DFT results

Within HSE06@PBE, HfZrO2Se2 in Pmm2 (under 2.5 GPa) is found to have a calculated Eg of 1.80 eV.